Simulation summary

Formula	Space group	Case	Method	Remark	Result
Ba2Mg17	R-3m	K substituting for Ba, 1 in 4	r²SCAN-L	-	density of states within about 0.4 eV of the Fermi level 0.513 states/eV per atom
SrPt4Ge2	P42/mnm, #136	neutral vacant strontium site, supercell size: 28 atoms	LAK	-	density of states within about 0.4 eV of the Fermi level 0.359 states/eV per atom
Hf2NbSnS8	P2/m, #10	arsenic replacing sulfur (next to 1 Hf and 2 Sn), substituted fraction x = 1/16	optB88-vdW	-	density of states within about 0.4 eV of the Fermi level 0.235 states/eV per atom
Co2Al5	P63/mmc, #194	gallium replacing aluminum (next to 10 Al and 3 Co), substituted fraction x = 1/20	GGA-PBEsol	-	density of states within about 0.4 eV of the Fermi level 0.284 states/eV per atom
ZrTiV2N4	R3m, #160	-	MGGAC	doubtful: the cells may be in different spin or electronic states, so their differences needn't come from the stated change	density of states within about 0.4 eV of the Fermi level 0.575 states/eV per atom
AuIn2	Fm-3m	Hg substituting for Au, 1 in 8	r²SCAN	-	density of states within about 0.4 eV of the Fermi level 0.314 states/eV per atom
La2IrNi4Sb3	P-4m2	Sn substituting for Sb (4-fold site), 8.33% Sn	vdW-DF-C09	-	density of states within about 0.4 eV of the Fermi level 0.900 states/eV per atom
6R-TaS2	-	tin replacing tantalum (site 2 of 2), substituted fraction x = 1/8	DFT-LDA	-	density of states within about 0.4 eV of the Fermi level 0.457 states/eV per atom
YPd7Si2	I4/mmm	neutral Si vacancy, 30-atom cell	r²SCAN	-	density of states within about 0.4 eV of the Fermi level 0.276 states/eV per atom
TiPt2CuAl2	P2/m, #10	neutral antisite titanium on the platinum sublattice (13-fold site), supercell size: 36 atoms	r²SCAN	-	density of states within about 0.4 eV of the Fermi level 0.476 states/eV per atom
Ba2UCoO6	Fm-3m, #225	-	r²SCAN	doubtful	density of states within about 0.4 eV of the Fermi level 0.453 states/eV per atom; spin polarisation near the Fermi level -77.48 %
Ca4PtBiO	I4mm, #107	chlorine replacing oxygen, substituted fraction x = 1/5	HSE03	-	density of states within about 0.4 eV of the Fermi level 0.295 states/eV per atom
HfSeTe	Cm	neutral Hf-on-Te antisite (site 3 of 3), 27-atom cell	HSE06+D3(BJ)	-	density of states within about 0.4 eV of the Fermi level 0.356 states/eV per atom
TiRhP	P31m	neutral Ti-on-Rh antisite, 27-atom cell	r²SCAN	-	density of states within about 0.4 eV of the Fermi level 0.620 states/eV per atom
IrIn2	Fm-3m, #225	neutral antisite iridium on the indium sublattice, supercell size: 24 atoms	optB88-vdW	-	density of states within about 0.4 eV of the Fermi level 0.610 states/eV per atom
Be2Cd2SnPb3As8	C2, #5	-	GGA-PBEsol	-	density of states within about 0.4 eV of the Fermi level 0.142 states/eV per atom; energy of mixing from BeCdSn2As4 and BeCdPb2As4 in the I-4 structure -1.948 meV/atom
HfTaNbC3	P4mm	-	HSE	-	density of states within about 0.4 eV of the Fermi level 0.247 states/eV per atom
NiSi2	Fm-3m, #225	ruthenium replacing silicon, substituted fraction x = 1/16	OFR2	-	density of states within about 0.4 eV of the Fermi level 0.367 states/eV per atom
MnAlSi	P4/nmm	Ga substituting for Al, 1 in 8	GGA-PBEsol	-	density of states within about 0.4 eV of the Fermi level 0.540 states/eV per atom; spin polarisation near the Fermi level -42.47 %; net spin moment of the cell 12.46 μB; largest spin moment on one atom 1.593 μB
Ba2SrCr2O8	R3m, #160	neutral vacant oxygen site (site 4 of 4), supercell size: 26 atoms	GGA-PBEsol	-	density of states within about 0.4 eV of the Fermi level 0.386 states/eV per atom; spin polarisation near the Fermi level 95.38 %; net spin moment of the cell 6 μB; largest spin moment on one atom 1.905 μB
Lu4Ru7Ge6	Im-3m, #229	neutral antisite ruthenium on the lutetium sublattice, supercell size: 34 atoms	MGGAC	-	density of states within about 0.4 eV of the Fermi level 0.635 states/eV per atom
TaMoSSe3	P3m1, #156	phosphorus replacing sulfur (next to 3 Mo), substituted fraction x = 1/6	MS-PBEl	-	density of states within about 0.4 eV of the Fermi level 0.434 states/eV per atom
PdPtCo2Ge2	P4mm	-	GGA-PBEsol	-	density of states within about 0.4 eV of the Fermi level 0.982 states/eV per atom; spin polarisation near the Fermi level -35.38 %; largest spin moment on one atom 0.439 μB
Ru2PtCuAl2	Cmmm, #65	-	GGA-PBEsol	-	density of states within about 0.4 eV of the Fermi level 0.807 states/eV per atom